Relaxed structures from a DFT study of these cases:
- tricarbonyl(trimethylenemethane)ruthenium adsorbed on a full inhibitor layer of aniline (bound by aniline → C6H6N* + H*; 2.7 per nm²) on bare amorphous Al2O3
- the reaction [C6H6N]* + Ru(tmm)(CO)3 → [C6H6N]Ru(tmm)(CO)2* + CO (Ru(tmm)(CO)3 = tricarbonyl(trimethylenemethane)ruthenium) at a full inhibitor layer of aniline (bound by aniline → C6H6N* + H*; 2.7 per nm²) on bare amorphous Al2O3
- the reaction Ru(tmm)(CO)3 → Ru(tmm)(CO)2* + CO (Ru(tmm)(CO)3 = tricarbonyl(trimethylenemethane)ruthenium) at a full inhibitor layer of aniline (bound by aniline → C6H6N* + H*; 2.7 per nm²) on bare amorphous Al2O3
- tricarbonyl(trimethylenemethane)ruthenium adsorbed on a full inhibitor layer of aniline (bound by aniline → C6H6N* + H*; 2.7 per nm²), less one molecule per cell, on bare amorphous Al2O3
- the reaction Ru(tmm)(CO)3 → Ru(tmm)(CO)2* + CO (Ru(tmm)(CO)3 = tricarbonyl(trimethylenemethane)ruthenium) at a full inhibitor layer of aniline (bound by aniline → C6H6N* + H*; 2.7 per nm²), less one molecule per cell, on bare amorphous Al2O3
- the reaction [C6H6N]* + Ru(tmm)(CO)3 → [C6H6N]Ru(tmm)(CO)2* + CO (Ru(tmm)(CO)3 = tricarbonyl(trimethylenemethane)ruthenium) at a full inhibitor layer of aniline (bound by aniline → C6H6N* + H*; 2.7 per nm²), less one molecule per cell, on bare amorphous Al2O3

They can include metastable forms and reference structures, such as a clean host or a free molecule. Learned potentials proposed many of the starting structures, and made any amorphous part.

A slab (Al36C19H26N2O60Ru), relaxed in r2SCAN+rVV10 with the first 52 atoms held:
144
Lattice="10.3634 0 0 -0.0736 10.699 0 0 0 27.5" pbc="T T F"
H 0.559 4.656 6
H 9.607 0.713 6.199
H 5.632 10.403 6.731
O 0.467 5.129 6.829
O 9.748 10.666 6.761
H 9.216 6.821 7.071
O 5.081 10.394 7.52
H 5.85 3.325 7.611
H 1.074 0.032 7.696
O 8.667 6.339 7.703
O 9.895 2.857 7.856
O 7.309 9.059 7.923
O 7.394 1.112 8.008
O 5.21 2.731 8.013
O 2.407 3.369 8.13
Al 9.449 4.684 8.081
Al 1.776 5.05 8.104
O 2.843 6.349 8.106
Al 8.641 10.293 8.097
O 1.708 0.529 8.281
Al 1.059 2.227 8.485
Al 5.694 1.061 8.626
O 7.882 4.029 8.639
O 9.609 8.793 8.656
Al 8.473 2.212 8.85
Al 5.698 9.097 8.78
Al 8.071 7.672 8.858
O 3.776 9.044 9.201
Al 3.864 3.176 9.336
O 0.419 4.942 9.326
O 9.387 0.712 9.424
Al 3.141 7.388 9.432
O 4.031 1.361 9.509
O 6.329 7.542 9.528
Al 2.936 10.63 9.5
O 5.972 10.427 9.972
Al 6.879 4.149 10.114
O 0.801 2.328 10.245
O 5.134 4.168 10.174
Al 10.305 8.272 10.16
O 1.593 7.613 10.329
O 9.011 7.104 10.36
O 7.605 2.534 10.503
O 2.728 4.054 10.619
Al 0.226 0.58 10.739
O 4.096 6.629 10.674
Al 0.954 4.024 10.781
O 1.936 10.629 10.955
O 7.274 5.504 11.122
Al 5.875 6.843 11.183
O 9.971 9.604 11.252
Al 4.009 4.947 11.604
Al 8.894 5.983 11.725
Al 5.873 10.126 11.674
O 10.123 4.627 11.913
Al 8.045 1.697 12.038
Al 1.937 7.24 12.064
O 9.777 1.351 12.182
O 6.314 8.417 12.191
O 7.208 0.269 12.443
O 2.48 5.659 12.631
O 5.234 5.916 12.602
O 4.408 10.587 12.611
O 4.485 3.479 12.728
O 0.208 7.391 12.663
Al 2.517 10.438 12.684
O 2.703 8.574 12.886
Al 10.077 9.129 12.908
O 2.208 1.502 13.349
O 7.543 2.785 13.452
O 8.652 5.757 13.53
O 0.85 10.256 13.535
Al 0.35 1.24 13.736
Al 10.002 4.518 13.704
Al 5.867 3.274 13.819
Al 7.082 8.621 13.827
Al 3.393 2.638 13.884
O 8.833 8.621 14.029
O 10.221 2.904 14.256
Al 5.156 6.182 14.292
Al 4.979 0.042 14.357
Al 2.376 5.438 14.425
O 4.935 1.833 14.553
O 0.64 5.561 14.661
O 6.556 7.169 14.684
Al 10.146 7.176 14.652
Al 2.759 8.386 14.708
O 6.086 4.723 14.848
O 9.216 0.804 14.902
O 2.895 3.901 14.912
O 3.577 6.724 14.881
O 6.51 10.005 14.866
Al 8.57 2.495 14.964
Al 7.636 5.724 15.03
O 3.655 9.813 15.086
O 1.156 8.048 15.214
O 8.56 4.216 15.643
H 6.274 1.809 15.748
Al 7.932 0.035 15.837
O 8.892 6.726 15.942
N 7.188 1.803 16.206
H 9.245 4.408 16.31
H 0.245 9.598 16.339
H 8.594 7.374 16.601
H 5.513 8.272 16.627
H 2.474 10.228 17.084
H 4.805 2.32 17.288
H 5.733 6.569 17.305
C 0.345 10.14 17.272
C 0.71 4.314 17.412
C 6.949 2.382 17.492
C 5.716 7.642 17.483
N 8.269 10.128 17.579
C 1.622 10.488 17.703
C 5.638 2.588 17.931
O 1.687 4.536 17.922
H 9.029 2.605 17.983
C 9.595 10.463 18.038
H 7.708 0.011 18.133
H 5.127 10.152 18.155
C 8.007 2.766 18.309
C 5.276 8.082 18.767
C 1.877 0.466 18.902
C 8.61 7.065 18.893
Ru 7.314 8.422 18.889
O 9.343 6.183 19.038
C 5.327 9.489 18.993
H 2.874 0.73 19.237
C 5.401 3.154 19.176
C 9.855 0.432 19.251
H 4.379 3.312 19.5
C 7.765 3.331 19.555
C 0.765 0.783 19.676
H 5.819 6.202 19.705
H 8.998 0.689 19.861
C 5.741 7.272 19.857
C 6.462 3.522 19.997
H 5.076 9.876 19.973
H 8.602 3.626 20.176
C 7.958 9.073 20.531
H 0.884 1.299 20.621
H 5.527 7.589 20.871
H 6.276 3.959 20.97
O 8.227 9.358 21.613

A slab (Al36C18H26N2O59Ru), relaxed in r2SCAN+rVV10 with the first 52 atoms held:
142
Lattice="10.3634 0 0 -0.0736 10.699 0 0 0 27.5" pbc="T T F"
H 0.559 4.656 6
H 9.607 0.713 6.199
H 5.632 10.403 6.731
O 0.467 5.129 6.829
O 9.748 10.666 6.761
H 9.216 6.821 7.071
O 5.081 10.394 7.52
H 5.85 3.325 7.611
H 1.074 0.032 7.696
O 8.667 6.339 7.703
O 9.895 2.857 7.856
O 7.309 9.059 7.923
O 7.394 1.112 8.008
O 5.21 2.731 8.013
O 2.407 3.369 8.13
Al 9.449 4.684 8.081
Al 1.776 5.05 8.104
O 2.843 6.349 8.106
Al 8.641 10.293 8.097
O 1.708 0.529 8.281
Al 1.059 2.227 8.485
Al 5.694 1.061 8.626
O 7.882 4.029 8.639
O 9.609 8.793 8.656
Al 8.473 2.212 8.85
Al 5.698 9.097 8.78
Al 8.071 7.672 8.858
O 3.776 9.044 9.201
Al 3.864 3.176 9.336
O 0.419 4.942 9.326
O 9.387 0.712 9.424
Al 3.141 7.388 9.432
O 4.031 1.361 9.509
O 6.329 7.542 9.528
Al 2.936 10.63 9.5
O 5.972 10.427 9.972
Al 6.879 4.149 10.114
O 0.801 2.328 10.245
O 5.134 4.168 10.174
Al 10.305 8.272 10.16
O 1.593 7.613 10.329
O 9.011 7.104 10.36
O 7.605 2.534 10.503
O 2.728 4.054 10.619
Al 0.226 0.58 10.739
O 4.096 6.629 10.674
Al 0.954 4.024 10.781
O 1.936 10.629 10.955
O 7.274 5.504 11.122
Al 5.875 6.843 11.183
O 9.971 9.604 11.252
Al 4.009 4.947 11.604
Al 8.894 5.983 11.725
Al 5.871 10.13 11.674
O 10.124 4.627 11.91
Al 8.045 1.701 12.043
Al 1.937 7.238 12.065
O 9.778 1.355 12.184
O 6.31 8.419 12.188
O 7.207 0.272 12.442
O 2.476 5.658 12.637
O 5.233 5.915 12.6
O 4.407 10.591 12.612
O 4.489 3.474 12.726
O 0.203 7.387 12.662
Al 2.517 10.441 12.685
O 2.702 8.576 12.883
Al 10.078 9.129 12.908
O 2.206 1.506 13.353
O 7.544 2.782 13.467
O 8.649 5.739 13.529
O 0.849 10.258 13.533
Al 0.348 1.242 13.739
Al 10.014 4.518 13.694
Al 5.865 3.272 13.823
Al 7.077 8.621 13.822
Al 3.396 2.639 13.887
O 8.828 8.624 14.024
O 10.213 2.909 14.267
Al 5.148 6.182 14.29
Al 4.978 0.044 14.359
Al 2.371 5.439 14.438
O 4.938 1.835 14.561
Al 10.148 7.172 14.648
O 0.634 5.556 14.668
O 6.549 7.17 14.678
Al 2.759 8.389 14.705
O 6.079 4.725 14.847
O 9.225 0.8 14.908
O 2.908 3.906 14.912
O 3.573 6.729 14.882
O 6.508 10.003 14.862
Al 8.573 2.492 14.98
Al 7.626 5.726 15.02
O 3.652 9.817 15.086
O 1.154 8.051 15.203
O 8.532 4.218 15.676
Al 7.942 0.014 15.831
H 6.29 1.803 15.777
O 8.885 6.731 15.922
N 7.209 1.784 16.224
H 0.246 9.578 16.34
H 9.167 4.469 16.36
H 8.589 7.381 16.58
H 5.451 8.268 16.648
H 2.463 10.171 17.149
H 5.644 6.538 17.262
C 0.331 10.088 17.292
H 4.846 2.202 17.364
C 6.99 2.327 17.529
C 5.659 7.603 17.477
N 8.252 10.05 17.561
C 1.601 10.413 17.76
C 5.682 2.48 18
H 9.076 2.598 17.991
C 9.568 10.384 18.049
H 7.601 10.602 18.125
C 8.053 2.72 18.336
H 5.148 10.102 18.256
C 8.558 6.895 18.776
C 5.265 8.009 18.787
O 9.254 5.975 18.853
Ru 7.314 8.297 18.861
C 1.834 0.345 18.987
C 5.354 9.404 19.063
C 9.805 0.319 19.284
C 5.452 3 19.265
H 2.825 0.589 19.352
H 4.432 3.116 19.613
C 7.817 3.236 19.604
H 5.796 6.086 19.648
C 0.708 0.646 19.746
C 5.746 7.152 19.836
H 8.937 0.561 19.883
C 6.518 3.374 20.076
H 5.14 9.76 20.063
H 8.656 3.535 20.218
C 8.029 8.871 20.504
H 0.809 1.132 20.709
H 5.568 7.439 20.866
H 6.338 3.776 21.065
O 8.349 9.102 21.584
